{"compound": "decomposition of surface-bound SiH2 to surface-bound SiH and hydrogen adatom on Ni(111)", "method": "r²SCAN+rVV10//rev-vdW-DF2", "remark": "not checked against measurements", "reaction energy E_rxn, non-interacting separate adsorbates [eV]": -0.24}
{"compound": "OH-terminated amorphous Al2O3 (7.2 OH nm⁻²)", "system": "reaction O-H* + MoO2Cl2 → O-MoO2Cl* + HCl at a full inhibitor layer of 1,2-ethanedithiol (bound by ethanedithiol + OH* → C2H5S2* + H2O; 2.7 per nm²), 1.11 nm² cell, gas at 10 Pa", "method": "transition-state theory on ωB97M-V//r²SCAN+rVV10", "remark": "not checked against measurements; one patch of a glass that a learned potential made; the slab has a lower form; with estimated vibrations", "common logarithm of the net per-site reaction rate in s⁻¹ at 250 °C, competition from other reactions ignored": -9.4, "common logarithm of the net per-site reaction rate in s⁻¹ at 400 °C, competition from other reactions ignored": -7.7, "common logarithm of the net per-site reaction rate in s⁻¹ at 550 °C, competition from other reactions ignored": -6.5}
{"compound": "low-density a-InGaZnO4 (ρ = 5.24 g/cm³)", "system": "Zn atom (bonded to 4 O; 3.94 Å from the defect) at an O vacancy (charge +2; the missing O was bonded to 2 Ga and 2 Zn; nearest metals Zn at 1.8 Å, Zn at 2.5 Å, Ga at 2.5 Å, Ga at 2.6 Å and Zn at 3.5 Å)", "method": "LAK on r²SCAN geometries", "remark": "such values missed their lab check; a learned potential made the glass; includes a lasting rearrangement of the glass; the sign means little, as η is near 1", "⁶⁷Zn quadrupolar coupling constant C_Q [MHz]": 20.0}
{"compound": "4H-SiC", "space_group": "P6_3mc", "system": "interstitial Mg atom (Mg_i)", "method": "DFT (r2SCAN)", "Bader charge of the Mg atom in charge state +2 [e]": 1.65}
{"compound": "amorphous SiO2 with 4.1 OH per nm²", "system": "reaction O-H* + Si(OMe)4 → O-Si(OMe)3* + MeOH (first ligand exchange), 1.45 nm² cell", "method": "transition-state theory on rev-vdW-DF2//r²SCAN+rVV10", "remark": "r2SCAN+rVV10 missed its lab check on barriers; a higher saddle may lie on the way; one patch of a glass that a learned potential made", "log₁₀ of the first-order rate constant for reaction from the adsorbed state, in s⁻¹, at 100 °C": -3.3, "log₁₀ of the first-order rate constant for reaction from the adsorbed state, in s⁻¹, at 200 °C": 0.0, "log₁₀ of the first-order rate constant for reaction from the adsorbed state, in s⁻¹, at 300 °C": 2.1, "log₁₀ of the first-order rate constant for reaction from the adsorbed state, in s⁻¹, at 400 °C": 3.6}
{"compound": "a free-standing (001) film of 6 cation layers cut from polar orthorhombic (Pca21) HfO2", "system": "polar axis c, with 1 × (O replaced by N on the positive face and H⁺ added on the negative face) per 26 Å² cell", "method": "r²SCAN+rVV10", "remark": "not checked against measurements; sensitive to the arrangement of H; the k-mesh can miss a band edge", "ionization potential (IP) on the positive-polarization side [eV]": 6.97, "ionization potential (IP) of the negative polar face [eV]": 6.41, "EA (positive polar face) [eV]": 3.26, "electron affinity of the negative polar surface [eV]": 2.69, "calculated E_g (counting any surface states) [eV]": 3.7}
{"compound": "heavily doped InAs (F-43m) with 3.12% substitution of In by Cd ([Cd] = 5.6×10²⁰ cm⁻³)", "system": "periodic array of neutral dopants, at the undoped r2SCAN+rVV10 lattice, no spin-orbit coupling", "method": "LAK on r²SCAN geometries", "remark": "not checked against measurements", "energy difference between the valence band edge and the Fermi level (E_v − E_F) [eV]": 0.168, "energy difference between the conduction band edge and the Fermi level (E_c − E_F) [eV]": 0.746}
{"compound": "isolated system of one neutral lithium atom and one neutral iron atom", "system": "lowest electronic state found, head-on collision, by centre-of-mass energy", "method": "scalar-relativistic MP2", "remark": "not checked against measurements", "classical turning point at 1 eV [Å]": 1.573, "classical turning point at 3 eV [Å]": 1.352, "classical turning point at 10 eV [Å]": 1.060, "classical turning point at 30 eV [Å]": 0.837, "classical turning point at 100 eV [Å]": 0.609, "classical turning point at 300 eV [Å]": 0.4159}
{"compound": "aqueous equilibrium [Al(H2O)6]³⁺ + C10H12N2O8⁴⁻ ⇌ [Al(C10H12N2O8)]⁻ + 6 H2O", "system": "ligand, in any protonation state: ethylenediaminetetraacetate", "method": "ωB97M-V/C-PCM//B3LYP-D4 with no outer waters", "remark": "the same calculation in ωB97M-V/SMD missed its lab check", "log10 of the association constant at 25 °C": 89.8}
{"compound": "Ni-terminated δ-Ni2Si(100) (axes b < a < c) with adsorbed cyclo[CCCHCHCH]", "method": "rev-vdW-DF2", "total net Bader charge summed over the adsorbate atoms [e]": -1.67, "work-function difference between the surface with and without the adsorbate, one adsorbate per 1.05 nm² [eV]": -0.32, "wavenumber of the stiffest harmonic adsorbate mode [cm⁻¹]": 3120}
{"compound": "bare Mo(110)", "system": "reaction MoO2Cl2 → MoO2Cl* + Cl* (dissociative adsorption), 1.12 nm² cell", "method": "RPBE//r²SCAN+rVV10", "remark": "not checked against measurements; other bonds change too", "reaction energy from separated reactants to product [eV]": -2.69}
{"compound": "zinc-blende GeSi", "system": "Ge-site Zn (Zn_Ge), ordered model, charge -2, no free-carrier scattering, 1e20 defects/cm³", "method": "r²SCAN + T-matrix and Boltzmann transport", "remark": "this method missed its lab check on dopants that give free carriers; the real, disordered material conducts heat much less well", "reduction in lattice thermal conductivity at 300 K [%]": 30, "additional thermal resistivity at 300 K [m K/kW]": 3.4}
{"compound": "Si(100)-(2×1), with one H on each dimer atom", "system": "S atom (in F2S; bonded to 2 F, and to 2 Si of the surface) of reacted SF4 (split into F2S (on Si) and 2 × F (on Si)), coverage 0.85 per nm²", "method": "r²SCAN on r²SCAN+rVV10 geometries", "remark": "other products may be lower; less sure, as electrons probably drifted into a level that the hole pulls down", "S Bader charge (core-hole state, incl. hole charge) [e]": 0.07, "Bader electrons gained by the adsorbate upon core-hole creation (overestimates the charge transfer)": 0.54}
{"compound": "gas-phase reaction Y(OMe)3 + NH3 → Y(NH2)(OMe)2 + MeOH", "method": "ωB97M-V//PBE0-D3(BJ)", "remark": "not checked against measurements", "reaction enthalpy change, ΔH_rxn (298 K) [kJ mol⁻¹]": 78.3, "free energy change ΔG for the reaction at 298 K, 1 bar [kJ mol⁻¹]": 79, "free energy change ΔG for the reaction at 500 K, 1 bar [kJ mol⁻¹]": 78, "free energy change ΔG for the reaction at 700 K, 1 bar [kJ mol⁻¹]": 77}
{"compound": "wurtzite GaN", "space_group": "P6_3mc", "system": "Ga-site Sb (Sb_Ga), neutral, 1e20 defects/cm³", "method": "HSE06 (partly with r²SCAN force constants) + T-matrix and Boltzmann transport", "remark": "the same calculation in r2SCAN missed its lab check", "mean inverse phonon lifetime at 1 THz from the defect mass difference alone [ns⁻¹]": 0.026, "mean inverse phonon lifetime at 1.5 THz from the defect mass difference alone [ns⁻¹]": 0.15, "mean inverse phonon lifetime at 2 THz from the defect mass difference alone [ns⁻¹]": 0.55, "mean inverse phonon lifetime at 3 THz from the defect mass difference alone [ns⁻¹]": 5.2, "mean inverse phonon lifetime at 4 THz from the defect mass difference alone [ns⁻¹]": 43, "mean inverse phonon lifetime at 6 THz from the defect mass difference alone [ns⁻¹]": 23}
{"compound": "hcp Mg", "method": "LAK", "remark": "not checked against measurements", "S_F, summed over both spins [Å⁻²]": 27.6, "Fermi velocity averaged over the Fermi surface [×10⁵ m/s]": 11.7, "DOS at E_F [states/(eV atom)]": 0.360}
{"compound": "an isolated pair of neutral Si and Zn atoms", "system": "lowest electronic state found, classical scattering by the repulsive part of the potential, by centre-of-mass energy", "method": "scalar-relativistic LDA", "remark": "not checked against measurements", "momentum transfer cross-section σ_mt at a collision energy of 100 eV [Å²]": 2.96, "momentum transfer cross-section σ_mt at a collision energy of 300 eV [Å²]": 1.77, "momentum transfer cross-section σ_mt at a collision energy of 1000 eV [Å²]": 0.895, "momentum transfer cross-section σ_mt at a collision energy of 3000 eV [Å²]": 0.416}
{"compound": "gas-phase electron-impact dissociative ionization SeBr4 + e⁻ → Br⁺ + SeBr3 + 2e⁻", "method": "B2GP-PLYP-D3(BJ)//ωB97X-D3(BJ)", "remark": "not checked against measurements", "thermodynamic threshold energy at 0 K [eV]": 12.91}
{"compound": "rutile TiO2 STGB with boundary plane (302) and tilt axis [010]", "method": "hybrid DFT (HSE06)", "remark": "from thin grains and few k-points, so it can be tenths of an eV off; the two grains' band edges are offset, which narrows the gap; may depend on the cell's size; a lower structure may exist; the boundary is a wide layer", "calculated energy gap E_g [eV]": 3.38, "topmost occupied level with respect to the bulk VBM [eV]": -0.15, "lowest unoccupied level measured from the bulk CBM [eV]": 0.12}
{"compound": "CH3C(CH2)(CH3)NH2 on Ru(0001)", "method": "rev-vdW-DF2", "total net Bader charge summed over the adsorbate atoms [e]": -0.16, "work-function difference between the surface with and without the adsorbate, one adsorbate per 1.02 nm² [eV]": -1.23, "wavenumber of the stiffest harmonic adsorbate mode [cm⁻¹]": 3376}
{"compound": "gas-phase reaction LaCp3(OH2) → LaCp3 + H2O", "method": "a collision-limit estimate on r²SCAN-D4//PBE0-D3(BJ)", "remark": "not checked against measurements", "log10 of an upper bound on the high-pressure rate constant in s⁻¹ at 200 °C": 9.9, "log10 of an upper bound on the high-pressure rate constant in s⁻¹ at 300 °C": 10.9, "log10 of an upper bound on the high-pressure rate constant in s⁻¹ at 400 °C": 11.6}
{"compound": "the reaction CH2CCHCH* + O* → CHCHCCH* + OH* on Rh(111)", "method": "harmonic transition-state theory on optB88-vdW//rev-vdW-DF2", "remark": "the same calculation in rev-vdW-DF2 missed its lab check on barriers", "base-10 logarithm of the per-site forward rate constant in s⁻¹ at 200 °C and unit coverages": -1.6, "base-10 logarithm of the per-site forward rate constant in s⁻¹ at 300 °C and unit coverages": 1.0, "base-10 logarithm of the per-site forward rate constant in s⁻¹ at 400 °C and unit coverages": 2.8, "log10 of the reverse reaction rate per site in s⁻¹ at unit coverages and 300 °C": 2.9}
{"compound": "MoSi2", "space_group": "I4/mmm", "system": "free-standing 0.59 nm thick (101) film, 6 atomic layers, both faces Si-terminated and cut 0.99 Å above the next Mo layer, 300 K, current along [010], by projection on atomic spheres", "method": "DFT (r2SCAN)", "fraction of the ballistic conductance carried by layer 1 from the top (Si) [%]": 8.0, "fraction of the ballistic conductance carried by layer 2 from the top (Mo) [%]": 38.5, "fraction of the ballistic conductance carried by layer 3 from the top (Si) [%]": 3.5}
{"compound": "reaction TaCp(CO)* → Ta(Cp)* + CO* on Si-terminated TaSi2(10-12)", "method": "harmonic transition-state theory on r²SCAN+rVV10//rev-vdW-DF2", "remark": "the same calculation in rev-vdW-DF2 missed its lab check on barriers; the surface itself rearranges", "log10(k_f/s⁻¹) at 200 °C": 7.7, "log10(k_f/s⁻¹) at 300 °C": 8.8, "log10(k_f/s⁻¹) at 400 °C": 9.5}
{"compound": "wurtzite CdS", "system": "Cd-site As (As_Cd)", "method": "DD-RSH-CAM", "nearest-neighbour As–S distance, charge state +3 [Å]": 2.19, "magnitude of the As displacement from its lattice site for defect charge +3 [Å]": 0.01, "nearest-neighbour As–S distance, charge state +1 [Å]": 2.43, "magnitude of the As displacement from its lattice site for defect charge +1 [Å]": 0.02, "nearest-neighbour As–S distance, charge state 0 [Å]": 2.46, "magnitude of the As displacement from its lattice site for defect charge 0 [Å]": 0.66}
{"compound": "bare TiN(100) slab", "system": "(2,4-dimethylpentadienyl)(ethylcyclopentadienyl)ruthenium adsorbed on a full inhibitor layer of pyridine (bound by pyridine → C5H4N* + ½ H2; 4.5 per nm²), 1.78 nm² cell, gas at 10 Pa", "method": "transition-state theory on optB88-vdW//r²SCAN+rVV10", "remark": "not checked against measurements; with estimated vibrations", "log10 of the equilibrium site occupancy (fraction of sites) by the intact molecule at 250 °C, neglecting reactions": -8.2}
{"compound": "N at an interstitial site of the Σ5 (310)[001] symmetrical tilt boundary in CsCl-structured RuAl", "system": "one solute atom per 0.84 nm²", "method": "DFT (r2SCAN)", "remark": "not checked against measurements", "Rice-Wang embrittlement energy per solute atom, signed negative for embrittlers and positive for cohesion enhancers, solute not redistributed after cleavage [eV]": -0.48, "ΔW_sep per unit area, no solute redistribution after cleavage [J/m²]": -0.09, "E_seg^FS of an interstitial solute from bulk RuAl, solute kept at its as-cleaved position (negative = bound) [eV]": -1.14}
{"compound": "amorphous In-Zn-O with In:Zn = 1:5", "system": "Zn atom (bonded to 5 O; to 4 O without the defect; 3.62 Å from the defect) at an O vacancy holding one H (charge +1; as H on metal; the missing O was bonded to 4 Zn; nearest metals Zn at 2.0 Å, Zn at 2.1 Å, Zn at 2.2 Å, Zn at 2.6 Å and Zn at 3.6 Å)", "method": "DFT (r2SCAN)", "remark": "such values missed their lab check; a learned potential made the glass; includes a lasting rearrangement of the glass", "⁶⁷Zn quadrupolar coupling constant C_Q [MHz]": -14.5, "asymmetry parameter η of the electric field gradient tensor": 0.52}
{"compound": "elementary step Ta(HF)(NH)F3(ad) → Ta(NH)F3(ad) + HF(ad) on ε-TaN(10-11) terminated by N atoms", "method": "harmonic transition-state theory on RPBE//rev-vdW-DF2", "remark": "a reactant or product has no intact minimum", "log10(k_f/s⁻¹) at 200 °C": 4.4, "log10(k_f/s⁻¹) at 300 °C": 5.9, "log10(k_f/s⁻¹) at 400 °C": 6.9}
{"compound": "decomposition of AlH(CH3)2* to AlH(CH3)* + CH3* on the (110) face of NiAl terminated by both aluminum and nickel and carrying 12.8 Al adatoms per square nanometer", "system": "0.94 nm² cell", "method": "harmonic transition-state theory on RPBE//rev-vdW-DF2", "remark": "the surface itself rearranges", "log10(k_f/s⁻¹) at 200 °C": 10.7, "log10(k_f/s⁻¹) at 300 °C": 11.0, "log10(k_f/s⁻¹) at 400 °C": 11.3, "log10 of the reaction probability per gas-surface collision at 300 °C": -0.3}
{"compound": "the aqueous cleavage of the Ge-O bond of GeF3-OSiH3 (a cluster model of SiGe's oxide) by H3PO4", "system": "3 further explicit waters, etchant at 1 mol/L, associative path", "method": "ωB97M-V/C-PCM//B3LYP-D4", "remark": "this method missed its lab check; the change with temperature is unreliable", "log10 of the Eyring rate constant per bond (s⁻¹) at 80 °C and 1 M etchant": 4.2, "log10 of the Eyring rate constant per bond (s⁻¹) at 160 °C and 1 M etchant": 4.8}
{"compound": "gas-phase dissociation AlMe(NEt2)⁺ → AlMe⁺ + NEt2", "method": "ωB97M-V//ωB97X-D3(BJ)", "remark": "not checked against measurements", "ΔE of dissociation at 0 K [eV]": 4.35}